Formula; Space group; System; Theory; Result; measured
cuprite Cu2O(111); -; 7.5 Å thick layer; PBE+U; CBM depth below vacuum 4.2 eV; Cu2O (cuprite, Pn-3m): electron affinity = 3.1 eV (300 K, approximate)
3R-MoS2; R3m; sheet, 5 layers; DFT-LDA; cleaving energy 0.4 J/m2; -
GaAlN2; P3m1; (11-20) surface, 7.9 Å film; RPBE; ionization potential (IP) 5.5 eV; -
orthorhombic Mo2W(100); Fmmm; 7.8 Å thick layer; DFT (PBE); density of states within about 0.2 eV of the Fermi energy 1.146 states/eV per atom; -
KCaCO3F; P-6m2; (11-20) surface, 5.2 Å film; DFT-LDA; CBM depth below vacuum 1.5 eV; -
Ga4Al3Sb7; R3m; neutral Sb-on-Ga antisite (site 4 of 4), 42-atom cell, from the pure elements; r2SCAN meta-GGA; formation enthalpy 2.1 eV; -
NaLiTa2O6; R3; -; MACE-MPA-0 (machine-learned potential); cell volume per atom 12 Å³/atom; -
InGaAsSb; Pmm2; (010) surface, 11.0 Å film; HSEsol; calculated bandgap 0.7 eV; -